DFT results

We ran detailed balance with unit sticking on optB88-vdW//rev-vdW-DF2 on the CH₃NH₂ adsorbate on the Co/Si-terminated CoSi₂(110) facet (remark: the same calculation in rev-vdW-DF2 missed its lab check on binding energies) and found that its lg(k_des/s⁻¹) at T = 200 °C is 4.6, its lg(k_des/s⁻¹) at T = 300 °C is 6.6 and its lg(k_des/s⁻¹) at T = 400 °C is 8.1.

We ran harmonic transition-state theory on optB88-vdW//rev-vdW-DF2 on the reaction Ti(CH3CH(CH2)CH3)Br3* → Ti(CH3C(CH2)CH3)Br3* + H* on Al-terminated γ-TiAl(110) (remark: the same calculation in rev-vdW-DF2 missed its lab check on barriers; further bonds break past the saddle) and found that its 200 °C forward rate constant, log10(k/s⁻¹) is 5.4, its 300 °C forward rate constant, log10(k/s⁻¹) is 6.7, its 400 °C forward rate constant, log10(k/s⁻¹) is 7.7 and its log10 of the reverse reaction rate per site in s⁻¹ at unit coverages and 300 °C is 7.5.

We ran B2GP-PLYP-D3(BJ)//ωB97X-D3(BJ) on the gas-phase dissociative ionization e⁻ + SiH3I → SiH3 + I⁺ + 2 e⁻ (remark: not checked against measurements) and found that its thermodynamic threshold energy at 0 K is 13.37 eV.

When Na at an interstitial site (Naᵢ) in 2H-MoSe₂ is calculated with HSE06 (remark: a lower state may be missing; this method missed its lab check), the highest stable charge state is 1 e and the minimum stable charge state is 0.00 e.

When layered hexagonal (held flat) GaN with In on 41.7% of the cation sites (stress-free, one quasi-random Ga28In20N48 cell) is calculated with HSE06 on r2SCAN+rVV10 geometries (remark: not checked against measurements), the energy relative to the wurtzite phase is 409.9 meV per formula unit.

We ran r2SCAN with HSE06 band edges on Sb substituting for Al (SbAl) in ScAl₇N₈ (Cm) (ordered-alloy cell, site 2a, N coordination number 4, mean distance to these N atoms 1.91 Å, with elemental reference states as the atomic chemical potentials) (remark: not checked against measurements) and found that its defect formation energy E^f for a mid-gap Fermi level is 5.90 eV and its thermodynamically stable charge state at E_F = E_VBM + E_g/2 is 2 e.

When an isolated pair of neutral N and In atoms (lowest electronic state found, the interaction energy over the bare nuclei's repulsion) is calculated with scalar-relativistic r2SCAN (remark: not checked against measurements), the V(r)/[Z₁Z₂e²/(4πε₀r)] at a separation of 1 Å is 0.0106, the V(r)/[Z₁Z₂e²/(4πε₀r)] at a separation of 1.1 Å is 0.00722, the V(r)/[Z₁Z₂e²/(4πε₀r)] at a separation of 1.2 Å is 0.00478, the V(r)/[Z₁Z₂e²/(4πε₀r)] at a separation of 1.3 Å is 0.00302, the V(r)/[Z₁Z₂e²/(4πε₀r)] at a separation of 1.4 Å is 0.00178 and the V(r)/[Z₁Z₂e²/(4πε₀r)] at a separation of 1.5 Å is 0.000938.

We ran ωB97X-D3(BJ) on the formation of SiHCl₂SiCl₃ from SiHCl₃ and SiCl₂ via gas-phase insertion and found that its silicon–chlorine distance across the broken bond in the product is 3.55 angstrom, its Mayer's bond order for the ruptured silicon-chlorine bond in the reaction product is 0.02, its Si-Si distance (new bond in the product) is 2.31 Å, its Si-Si Mayer bond order (new bond in the product) is 0.90, its length of the newly formed Si–Cl bond in the product is 2.03 angstrom and its Mayer bond order between the newly bonded Si and Cl atoms in the product is 1.24.

We ran rev-vdW-DF2 on SiCl3 adsorbed on Si-terminated NbSi2(10-12) and found that its q_Bader(ads) is -0.55 e, its ΔΦ (after minus before adsorption) at one adsorbate per 1.53 nm² is 0.30 eV and its maximum harmonic vibrational wavenumber of the adsorbate is 473 1/cm.

We ran r2SCAN+rVV10 on HNMe2 adsorbed on hydroxylated wurtzite ZnO(10-10), with 3.0 terminal OH, 3.0 bridging OH and 3.0 H2O per nm² (undissociated, 0.75 molecules/nm²) and found that its total Bader charge summed over the adsorbate atoms, net of nuclear charge is 0.10 e and its adsorption-induced change in vacuum level, ΔE_vac is -0.29 eV.

When the etch step (*O)3SiCl + H2O(g) → (*O)2SiCl(OH) + *OH (H2O breaking the Si-O back bond) on (101)-oriented α-cristobalite SiO₂ with 4.9 single surface silanol groups per square nanometer (in-plane cell area of 1.63 nm²) is calculated with transition-state theory on RPBE//r2SCAN+rVV10 (remark: r2SCAN+rVV10 missed its lab check on barriers; a higher saddle may lie on the way), the log₁₀[r(1 Torr, 25 °C)/s⁻¹] for reaction from the gas phase (r per free site) is -23.2, the log₁₀[r(1 Torr, 250 °C)/s⁻¹] for reaction from the gas phase (r per free site) is -12.4, the log₁₀[r(1 Torr, 600 °C)/s⁻¹] for reaction from the gas phase (r per free site) is -6.5, the log10 of the elementary-step rate constant in s⁻¹ from the adsorbed state at T = 25 °C is -17.4, the log10 of the elementary-step rate constant in s⁻¹ from the adsorbed state at T = 250 °C is -4.8 and the log10 of the elementary-step rate constant in s⁻¹ from the adsorbed state at T = 600 °C is 1.9.

When ZrAl₃ (101) (I4/mmm) (outer planes as cut: Zr/Al/Al/Al at depths of 0.0/0.5/1.0/1.5 Å, axes: 4.0 × 4.0 × 17.3 Å) is calculated with optB88-vdW//rev-vdW-DF2 (remark: not checked against measurements), the surface energy (at mid-range chemical potentials) is 2.06 J/m².

When an O atom (bonded to 2 In and 1 Ga; 3.07 Å from the defect) at an O vacancy holding one H (charge -1; as H on metal; the missing O was bonded to 3 In and 1 Ga; nearest metals Ga at 1.5 Å, Zn at 1.9 Å, Ga at 2.2 Å, Zn at 3.2 Å and Ga at 3.3 Å) in amorphous InGaZnO₄ is calculated with HSE06 on r2SCAN geometries (remark: such values missed their lab check; a learned potential made the glass; metals trap two of the electrons, and in HSE06 such forms are almost never as stable as charge +1), the NQCC C_Q for ¹⁷O is -5.64 MHz.

When a vacancy–F defect pair (VGa–FN) in GaN (net magnetization 1 μB (q = +2), 2 μB (q = +1)) is calculated with r²SCAN (remark: the spin is unsure; may be a broken-symmetry spin state; one charge would lose its carrier to a band; such values missed their lab check), the ΔE_rel at q = +2, initial geometry q = +1 is 0.35 eV, the HR factor, q = +2, starting at the q = +1 geometry is 8.3, the effective phonon energy at charge +2, +2/+1 configuration coordinate is 31 meV, the ΔE_rel at q = +1, initial geometry q = +2 is 0.35 eV, the HR factor, q = +1, starting at the q = +2 geometry is 8.4 and the effective phonon energy at charge +1, +2/+1 configuration coordinate is 30 meV.

When an O atom (in C5H2F5O2; bonded to H and C, and to Ti of the surface; donating an H bond to O) of reacted hexafluoroacetylacetone (enol) (split into C5H2F5O2 (on Ti) and F (on Ti)) on bare (100) face of TiN (surface coverage 0.86 nm⁻²) is calculated with r2SCAN+rVV10 (remark: other products may be lower), the internuclear distance of the oxygen-hydrogen bond is 1.00 angstrom, the internuclear distance of the oxygen-carbon bond is 1.38 angstrom, the O–Ti bond length to the surface is 2.24 angstrom, the H···O distance of the donated hydrogen bond is 1.64 angstrom and the height relative to the topmost heavy atom of the surface before adsorption is 2.1 angstrom.

When the reaction Al(CH3)3* → Al(CH3)2* + CH3* on Ru(0001) precovered with 13.8 Al per nm² (1.02 nm² cell) is calculated with harmonic transition-state theory on r2SCAN+rVV10//rev-vdW-DF2 (remark: the same calculation in rev-vdW-DF2 missed its lab check on clean surfaces' barriers; the surface itself rearranges; may be too fast, as any rise to the separated fragments isn't counted), the log10 of the reactive sticking coefficient at 300 °C is 0.0.